Simulation summary

a-InGaZnO₄ (cooling rate 3 K/ps), O atom (neighbours Ga at 1.84 Å (which has 4 O), Ga at 1.88 Å (4 O), In at 2.09 Å (6 O)), defect-free, quenched sample 7
functional: HSE06 ΔSCF on r²SCAN geometries
remark: not checked against measurements; a learned potential made the glass
O 1s core-level binding energy shift relative to the O average in the defect-free film: 0.23 eV

gaseous HfClBr2⁺, singlet, cation of: dibromochlorohafnium
functional: ωB97X-D3(BJ)
internuclear separation R(Hf–Cl): 2.255 Å
distance from central Hf to ligand Br: 2.395 Å
Br–Hf–Br angle: 111 °
angle Br-Hf-Cl: 111 °

α-cristobalite SiO₂(101) surface with 4.9 single silanol groups per nm², band of the bend of OH bonded to Hf and Si (the lower in wavenumber of 2 such; one mode per cell) at the reacting site before the step Hf-O-H* + SiCl4 → Hf-O-SiCl3* + HCl (earlier: HfCl4 binds at O-H and loses Cl as HCl, then H2O replaces the grafted group's Cl with OH, releasing HCl (three times)), 1.6 nm² cell
functional: rev-vdW-DF2
remark: such values missed their lab check in r2SCAN+rVV10; less sure, as it couples to atoms that were held
band position (harmonic approximation): 499 cm^-1

Ge, interstitial hydrogen paired with a substitutional tin impurity, net spin 1 μB at charge 0 and 0 μB at charge -1
functional: HISS
remark: one charge is never the lowest (negative U); from an extrapolated curve; such barriers missed their lab check, and real ones can be far lower
classical barrier to hole trapping by the defect in charge state -1, from configuration-coordinate curves: 0.27 eV

Cu₂O(100) with 5.6 bridging OH/nm² (model of native copper oxide), reaction O-H* + WF6 → O-WF5* + HF, 1.43 nm² cell, gas at 10 Pa
functional: transition-state theory on optB88-vdW//r²SCAN+rVV10
remark: r2SCAN+rVV10 missed its lab check on sticking probabilities
activation energy of the reaction from the adsorbed state, from the local Arrhenius slope at 250 °C: 0.52 eV
common logarithm of the forward reaction rate coefficient (per second, from the adsorbed state) at 250 °C: 7.9
log10 of the reverse rate constant in s⁻¹ at 250 °C: -0.9
log10 of the reaction probability at 250 °C: -4.1

amorphous ZrO2, one Kr atom, at one cell's bottleneck, in a ring of 5 Zr and 5 O atoms, centred 1.79 Å from the nearest atom of the undisturbed glass, closest contact Kr to O 2.52 Å
functional: r²SCAN+rVV10
remark: a learned potential made the glass; bonds of the glass change; a lower path may be missing
length of the diffusive jump over the energy barrier: 4.0 Å
largest net atomic displacement in the glass network on barrier crossing: 1.3 Å
barrier height of that single hop above the higher of its two minima, at coarser numerical settings: 1.06 eV
activation energy for that single hop out of the deeper well (coarser computational settings): 1.61 eV

Al₇BN₈ (Cm), titanium substituting for boron, an ordered alloy
functional: DD-RSH-CAM
remark: this method missed its lab check
highest stable charge state: 1 e
lowest thermodynamically stable charge state: -1 e

brookite TiO₂(210) (Pbca, free-standing slab, 6 cation layers), indexed on a 9.2 × 5.4 × 5.1 Å cell, bare
functional: one-shot HSE06 on r²SCAN+rVV10 orbitals and geometries
remark: this method missed its lab check; the k-mesh can miss a band edge
IP (bulk VBM, average of both sides): 8.22 eV

monoclinic HfO₂ (P2₁/c), vacant oxygen site paired with yttrium substituting for hafnium, charge 0, spin 1/2, on the O site with 3 Hf at a mean 2.08 Å, about C1 symmetry, nucleus: O with 3 Hf at 2.04 to 2.18 Å, 3.73 Å from the atom with the most spin
functional: hybrid DFT (HSE06)
p-orbital spin population in the atom's PAW sphere: 0.006 electrons

SiBr₃CH₃(ads) → SiBr₃(ads) + CH₃(ads) on hexagonal MoSi₂(10-11) (Si termination)
functional: RPBE//rev-vdW-DF2
remark: the reactant is unbound in this method, so this means little
activation energy from the adsorbed reactant: 1.77 eV

Cl-decorated Si dangling bond with one back bond each to Ge, O and Si near the interface of the HfO₂/SiO₂ stack with Si₀.₅Ge₀.₅(001) coherently strained to Si, 0.6 Å into the Si0.5Ge0.5 from interface 1, the upper (001) face of Si0.5Ge0.5 against SiO2
functional: hybrid DFT (HSE06)
remark: one site in one model; shallow levels aren't counted; a lower structure may be missing
stable charge state for EF from EV to EC in Si₀.₅Ge₀.₅: 0.00 e

gas-phase dissociation InF3(NCMe) → InF2(NCMe) + F, NCMe: acetonitrile
functional: r²SCAN-D4//ωB97X-D3(BJ)
remark: not checked against measurements
ΔE_diss(0 K): 4.67 eV

extra Zn atom in organosilicate low-k glass (SiCOH) with one methyl group bonded to each Si, charge +1, Fermi level at mid-gap, mean over cells' lowest sites
functional: PBEsol on r²SCAN geometries
remark: not checked against measurements; the glass is a bond-switching model
incorporation energy with respect to bulk Zn: 2.76 eV
formation energy with μ_Zn set to the energy of an isolated Zn atom: 1.18 eV

step in which adsorbed CH₂CHCHCH₂ and adsorbed O react to give adsorbed CH₂CHCHCH and adsorbed OH on Ru(10-11)
functional: optB88-vdW//rev-vdW-DF2
remark: not checked against measurements
ΔEr (each adsorbed species calculated separately): 0.27 eV

the gas-phase reaction Al(acac)Cl2 → Al(CH3C(O)CHC(CH2)O)Cl + HCl, acac: acetylacetonate
functional: r²SCAN-D4//PBE0-D3(BJ)
remark: not checked against measurements
molar enthalpy of reaction at 298 K: 307.2 kJ mol⁻¹

Ir (Fm-3m), freestanding 3.11-nm-thick (111)-oriented thin film, 14 atomic layers, with 7.8 H atoms/nm² adsorbed in an ordered layer on the top face
functional: PBEsol on rescaled r²SCAN geometries
remark: this method missed its lab check on elements' work functions
(Φ_top + Φ_bottom)/2: 5.54 eV

GaN, lithium substituting for gallium
functional: hybrid DFT (HSE06)
remark: the host's gap may be too narrow
(1−/2−) double acceptor level above the valence band: 1.07 eV
(1−/2−) double acceptor level below the conduction band: 2.14 eV

SiCl₂CH₃* dissociation to SiClCH₃* + Cl* on Ni-terminated δ-Ni₂Si(100) (cell axes ordered b < a < c)
functional: harmonic transition-state theory on RPBE//rev-vdW-DF2
log10 of the forward rate constant in s⁻¹ at 200 °C: 9.9
log10 of the forward rate constant in s⁻¹ at 300 °C: 10.4
log10 of the forward rate constant in s⁻¹ at 400 °C: 10.7
base-10 logarithm of the per-site reverse rate constant in s⁻¹ at 300 °C and unit coverages: 9.9

amorphous In-Ga-Zn-O (In:Ga:Zn = 3:1:2), In atom (bonded to 5 O and 1 H; to 5 O without the defect; 1.90 Å from the defect) at an O vacancy holding two H (charge 0; as two H on metals; the missing O was bonded to 1 In, 1 Ga and 2 Zn; nearest metals Zn at 1.9 Å, Ga at 1.9 Å, Zn at 2.2 Å, In at 2.8 Å and Ga at 3.4 Å)
functional: DFT (r2SCAN)
remark: such values missed their lab check, which had only other elements; a learned potential made the glass; the sign means little, as η is near 1
¹¹⁵In NQCC (C_Q): 179 MHz
asymmetry ηQ of the quadrupole coupling tensor: 0.97

an interstitial O2 molecule in amorphous In-Ga-Zn oxide (In:Ga:Zn = 2:3:1), at a site beside a void where it rests at charge 0 as a triplet O2 molecule, with O bonded to no metal, and O bonded to no metal
functional: hybrid DFT (HSE06)
remark: a learned potential made the glass; not checked against measurements, and a related check on crystals missed; one site in one model
effective correlation energy U_eff: -0.93 eV

β-Si₃N₄, iron substituting for silicon, charge -2, spin 2, about Cs symmetry, nucleus: N with 2 Si at 1.66 Å and 1 Fe at 1.97 Å, 1.97 Å from the atom with the most spin
functional: r²SCAN on HSE06 geometries
remark: in a test radical the isotropic part was over 25% off the all-electron value
a_iso(¹⁴N): 4.24 MHz
axial part b of the ¹⁴N hyperfine interaction (A∥ = a_iso + 2b): 0.59 MHz

wurtzite AlN with Mg on 8.33% of the cation sites and Zr on 8.33% of the cation sites, (0001) film at +2% biaxial strain, one quasi-random Al40Mg4Zr4N48 cell, single domain
functional: r²SCAN+rVV10
electronic (clamped-ion) part of the piezoelectric coefficient e33: -0.34 C m⁻²
internal-strain part of the piezoelectric stress constant e33: 2.78 C m⁻²
clamped-ion elastic constant C33: 393 GPa

thermal atomic layer deposition of rhodium on Rh(111) from RhCp(cod) followed by HI and then H₂, doses: 10 Pa for 2 s then 100 Pa for 10 s then 100 Pa for 10 s, with 5 s purges, cod: 1,5-cyclooctadiene
functional: a mean-field microkinetic model on rev-vdW-DF2 (worse than guessing on published processes)
remark: this model missed its lab check; the model has no sink for the precursor's carbon, so any that stays limits growth; the precursor may go on decomposing, so the real window may end far lower; the film may be impure; by-products leave only because the model's crowding weakens their binding
lower bound of the atomic layer deposition temperature window, scanned over 50–400 °C: 300 °C

W (Im-3m), in shear on (112) along [11-1], other stresses relaxed
functional: DFT-PBEsol
remark: past the first instability in r2SCAN
true shear stress τ at γ = 31.5%: 26.6 GPa
true shear stress τ at γ = 35%: 27.3 GPa
true shear stress τ at γ = 38.5%: 27.3 GPa
true shear stress τ at γ = 42%: 26.4 GPa